formula  space group  system  theory  remark  result  lab value
Y4RuIn3  P4/mmm  -  r²SCAN  -  plasma frequency 3.48 eV; root-mean-square Fermi velocity 5.15 ×10⁵ m/s; ρλ 23.1 ×10⁻¹⁶ Ω m²; min. plasma freq. 3.43 eV; largest principal value of ωp 3.58 eV; resistivity scaling figure of merit ρλ for the best axis 19.4 ×10⁻¹⁶ Ω m²  -
La4AgAl  P21/m  -  r²SCAN  -  G-modulus 11.3 GPa; Young's modulus 30.9 GPa; negative ratio of transverse to axial strain 0.37; AU 3.9  -
K6Co3Cl14  P1  -  r2SCAN+U+rVV10 shifted to the HSE06 gap  -  n∞ 1.77; ε_inf 3.15; real refractive index (589 nm) 1.98; Δn (long-wavelength limit) 0.046; birefringence at 589 nm 0.145; threshold energy for direct absorption of 1 per micrometer 1.73 eV  -
Sc2Rh2Au  P4/mbm  -  r²SCAN  -  main component Vzz of the EFG tensor at Au 31.8 ×10²¹ V/m²; quadrupole asymmetry parameter for gold 0.00; magnitude of the Au quadrupole coupling constant 420 MHz; Au NQR frequency ν_NQR (highest line) 210 MHz  -
La2Ir4AuAs3  P-4m2  -  r²SCAN  -  main component Vzz of the EFG tensor at Au -0.59 ×10²¹ V/m²; quadrupole asymmetry parameter for gold 0.00  -
Mo2B(101) covered by Au(111)  -  -  r2SCAN+rVV10  -  W_adh (upper limit 2 × metal surface energy) 2.03 J m-2  -
B18Co69Zr13 glass  -  -  r²SCAN  a learned potential made the glass; the density missed its lab check  mean coordination by solid-angle shells 12.030; mean bond length by solid-angle shells 2.517 Å  -
Rb8Br4Cl3  C2/m  -  r2SCAN+rVV10  -  convex hull distance ΔE_hull 31 meV atom⁻¹; cohesive energy (E_coh) 3.04 eV atom⁻¹; density 3.02 g/cm³  -
BaYCo4O7  Cmc21  -  r²SCAN  -  Weiss constant θ -358 K  BaYCo4O7 (trigonal, P31c): Curie-Weiss temperature = -500 K (single crystal, approximate; Curie-Weiss fit above 313 K, oxygen-stoichiometric, magnetic susceptibility)
Bi6SeO12  R-3  vanadium substitutional on Bi, chemical potential limit: equilibrium with host decomposition phases  r2SCAN with HSE06 band edges  further charges may be stable  formation energy at the VBM for charge state +2 -1.34 eV; formation energy at the VBM for charge state 0 0.07 eV  -
La4MgIn2  R-3m  -  r²SCAN  -  AFM–PM transition temperature TN 53 K; magnetic ordering temperature in the mean-field approximation 170 K; Weiss constant θ 165 K  -
Co2Ge  Pnma  -  r2SCAN + spin-orbit coupling  -  magnetocrystalline anisotropy coefficient 0.42 MJ/m³; E_MAE 0.044 meV per magnetic atom; magnetic anisotropy field HK 1.8 T; dimensionless magnetic hardness (κ) 1.23; theoretical maximum energy product 70 kJ/m³  -
Ni3Mn2V(PO4)6  P1  -  r2SCAN+U  -  P 3p orbital occupancy per atom 1.0; normalized first moment of the occupied P 3p projected density of states about the VBM -5.51 eV; O 2p orbital occupancy per atom 5.0; normalized first moment of the occupied O 2p projected density of states about the VBM -3.46 eV  -
MoSeS  P-6m2  -  r2SCAN + spin-orbit coupling  The undoped crystal's own electrons and holes change the coefficient by 10 μV/K or more up to 10¹⁸ per cm³ at 600 K and up to 10¹⁹ at 900 K, and the second set's often at heavier doping and lower temperature too. Those values hang on the gap, and on giving electrons and holes the same relaxation time. r2SCAN usually makes a gap too narrow. HSE06 gives these bands a gap of 0.97 eV  intrinsic a-axis conductivity normalised by the relaxation time τ at room temperature 1.5e-05 ×10¹⁸ per Ω m s; intrinsic σ/τ along c at room temperature 3.9e-06 ×10¹⁸ per Ω m s; intrinsic σ/τ along c at 600 K 0.0041 ×10¹⁸ per Ω m s  -
Ba2InGaSe5  Cmc21  -  r2SCAN+rVV10  -  root-mean-square displacement of gallium atoms along a at 298 K 0.107 angstrom; square root of the b-axis mean-square displacement of Ga at 298 K 0.118 angstrom; rms displacement of Ga along c at 298 K 0.115 angstrom; root-mean-square displacement of selenium atoms along a at 298 K 0.108 angstrom; square root of the b-axis mean-square displacement of Se at 298 K 0.135 angstrom; rms displacement of Se along c at 298 K 0.112 angstrom  -
cubic RuSi(100) with a hexagonal Pd2Ge(10-10) overlayer  -  -  r2SCAN+rVV10  -  shortest interatomic distance across the interface 2.37 angstrom; interface dipole potential step ΔV 0.18 eV  -
HgFe(SCN)4  I-4  -  r²SCAN  -  per-axis rms displacement of Hg atoms from equilibrium at 0 K 0.049 angstrom; per-axis rms displacement of Fe atoms from equilibrium at 0 K 0.058 angstrom; per-axis rms displacement of C atoms from equilibrium at 0 K 0.074 angstrom; per-axis rms displacement of N atoms from equilibrium at 0 K 0.084 angstrom; per-axis rms displacement of S atoms from equilibrium at 0 K 0.070 angstrom  -
K6AuI5  C2/m  -  r2SCAN+rVV10  -  main component Vzz of the EFG tensor at Au 0.127 ×10²¹ V/m²; quadrupole asymmetry parameter for gold 0.97; magnitude of the Au quadrupole coupling constant 1.68 MHz; Au NQR frequency ν_NQR (highest line) 0.960 MHz  -
IrPd2Al3  P4/mmm  -  r²SCAN  -  main component Vzz of the EFG tensor at Ir 3.24 ×10²¹ V/m²; quadrupole asymmetry parameter for iridium 0.00; magnitude of the Ir quadrupole coupling constant 64.0 MHz; Ir NQR frequency ν_NQR (highest line) 32.0 MHz  -
VRhSi  Pnma  -  r2SCAN + spin-orbit coupling  -  orbital magnetic moment of vanadium with spins along c -0.003 μ_B  -
Y2RhIrGe2  Pmc21  -  r²SCAN  -  main component Vzz of the EFG tensor at Ir 14.0 ×10²¹ V/m²; quadrupole asymmetry parameter for iridium 0.63; magnitude of the Ir quadrupole coupling constant 276 MHz; Ir NQR frequency ν_NQR (highest line) 147 MHz  -
ZrMn4P2  P42/mnm  -  r2SCAN + spin-orbit coupling  -  magnetocrystalline anisotropy coefficient 0.73 MJ/m³; E_MAE 0.11 meV per magnetic atom  -
Sc2IrAl3  P63/mmc  -  r²SCAN  -  Curie temperature 26 K; magnetic ordering temperature in the mean-field approximation 36 K; Weiss constant θ 36 K  -
Co2Si3  P-4c2  -  r²SCAN  has imaginary modes  frequency of the most unstable phonon mode -131 cm-1; largest phonon frequency in the Brillouin zone 469 cm-1  -
Ba2YbTaO6  R-3  -  HSE  -  calculated direct band gap 5.03 eV  -
MgPt2Au  I4/mmm  recoil-free γ-ray resonance absorption by gold-197  r²SCAN  -  quadrupole splitting ΔEQ of Au -1.52 mm/s; main component Vzz of the EFG tensor at Au -14.3 ×10²¹ V/m²; quadrupole asymmetry parameter for gold 0.00  -
EuAuIn  Pnma  -  r2SCAN+U  -  Weiss constant θ 23 K  -
alpha-Al2O3  R-3c  La–Cl defect pair (La_Al–Cl_O)  HSE  Cl_O–La_Al(-1) is lower with its parts further apart; the host may rearrange around Cl_O–La_Al(-1); shallow levels aren't counted  lower limit of the stable charge-state range -1 e  -
Rb5LiO2Te  P4/mmm  F substitutional on O (F_O), at the chemical potential limit most favorable to the defect  r2SCAN+rVV10 with HSE06 band edges  further charges may be stable  defect formation energy at mid-gap -0.02 eV  -
zeta-Nb2O5  -  vacant Nb site (Va_Nb), at the chemical potential limit most favorable to the defect  r2SCAN with HSE06 band edges  -  defect formation energy at mid-gap 6.07 eV  -
W2O3(PO4)2  Pnma  Ta substitutional on W (Ta_W), Wyckoff 4c, x = 0.2, y = 0.25, z = 0.6, in the chemical potential limit that most favors the defect  r2SCAN with HSE06 band edges  -  defect formation energy at mid-gap 2.05 eV  -
BaSrPdO3  C2/m  -  HSE06 + spin-orbit coupling  -  ni(900 K) 1.7e+15 per cm³  -